| Formula | Symmetry | System | Functional | Remark | Result | measured |
|---|---|---|---|---|---|---|
| YBiO2Te | I4mm | - | WC | - | computed band gap 0.67 eV | - |
| Ni4CeGe | Cmmm | - | MACE-MPA-0 (machine-learned potential) | without LO-TO splitting | highest Γ-point phonon frequency 298 cm⁻¹ | - |
| TaNaO3 | Cmcm | - | GLLB-SC | - | computed minimum direct band gap 6.711 eV | TaNaO3 (perovskite, Pnma): band gap = 4.0 eV (approximate) |
| Ni6PtFe | Pmm2 | - | MACE-MPA-0 (machine-learned potential) | - | incompressibility 206 GPa | - |
| HfBaSi3O9 | P-6c2 | - | LDA | doubtful: it includes the strain energy of another functional's geometry | formation enthalpy -3.34 eV per atom | - |
| Ga2NP | P-3m1 | - | LDA | - | density of electronic states g(E) within roughly 0.2 eV on either side of the Fermi level 0.313 states/eV per atom; mean Fermi velocity ⟨v_F⟩ 9.465 10⁵ m/s | - |
| ZnCoF4 | Cmmm | - | mBJ | doubtful | directionally averaged hole effective mass (harmonic mean) 9.033 m₀ | - |
| CuY2NaS4 | Cmcm | uniaxially strained by -0.75% along [001] | PBEsol | - | longest center-to-vertex distance in the Y coordination polyhedron 2.739 Å; mean lateral strain ε_lat 0.233 % | - |
| ordered K0.5Na2Li0.5Sb | R-3m | - | SevenNet-0+D3(BJ) (machine-learned potential) | - | elastic stiffness constant C44 7.41 GPa; ν_VRH 0.315; polycrystalline longitudinal elastic wave velocity v_l 3.388 km s⁻¹; transverse acoustic velocity v_T in polycrystalline form 1.760 km s⁻¹; elastic Debye temperature θ_D 191.8 K | - |
| cubic CdS | F-43m | biaxial ε_∥ = +0.75%, (111) plane | r2SCAN+D3(BJ)-ATM | - | computed band gap 1.54 eV | unstrained CdS (cubic, F-43m): band gap = 2.48 eV |
| Ge2Al2O5 | P-3m1 | same cell size and shape as Ge2Ga2O5 | r2SCAN+rVV10 | - | computed minimum direct band gap 0.918 eV | - |
| ordered MgZr0.5Ti0.5S3 | R3 | uniaxially strained by -3% along [11-20] | GW (G0W0@PBE) | - | computed band gap 1.96 eV | - |
| ordered Mg0.2Zn0.8O | P6_3mc | - | PBEsol | - | directionally averaged hole effective mass (harmonic mean) 0.828 m₀; total energy with respect to the P3m1 configuration with 20% unlike-atom pairs 0.166 meV per atom | - |
| Ca2Si3C | R32 | uniaxially strained by -1.2% along [1-100] | PBE | - | a-axis length 8.296 Å; unit cell dimension c 10.69 Å; mass per unit volume 2.735 g/cm³; ⟨d_NN⟩ 2.304 Å; minimum first-shell distance around Si 1.963 Å; longest center-to-vertex distance in the Si coordination polyhedron 1.966 Å | - |
| trigonal Te | P3_121 | biaxially strained by +2% in the (0001) plane, cell otherwise fixed | r2SCAN+D4 | - | lowest zone-centre optic mode frequency (negative when imaginary) 82.29 cm⁻¹ | - |
| BiSbSeTe2 | - | freestanding sheet | PBE | - | lowest zone-centre optic mode frequency (negative when imaginary) 37.96 cm⁻¹ | - |
| VMoSTe3 | P3m1 | on the lattice of WMoSTe3 | LDA | - | total magnetic moment per atom 0.14 μ_B/atom | - |
| ordered Sn1.5Ge0.5C | P6_3mc | - | r2SCAN | - | density of electronic states g(E) within roughly 0.4 eV on either side of the Fermi level 0.177 states/eV per atom | - |
| Zr3Pb2SrO9 | Amm2 | - | PBEsol | - | directionally averaged hole effective mass (harmonic mean) 1.696 m₀ | - |
| CoKO2 | Cmme | biaxial ε_∥ = +3%, (001) plane | LDA | - | electron effective mass m* 3.13 m₀ | - |
| ordered Sc0.75In0.25N | Cmmm | - | PBE | - | ΔE relative to the P2/m configuration 1.517 meV per atom | - |
| Al3B5N8 | P3m1 | - | rVV10 | - | density of electronic states g(E) within roughly 0.4 eV on either side of the Fermi level 0.179 states/eV per atom | - |
| ordered In0.5Ga0.5P0.5As0.5 | P3m1 | external pressure of 4 GPa | PBEsol | without LO-TO splitting | highest Γ-point phonon frequency 337 cm⁻¹ | - |
| AlB2N3 | Amm2 | external pressure of 2 GPa | PBE+D3(BJ) | - | computed minimum direct band gap 2.463 eV | - |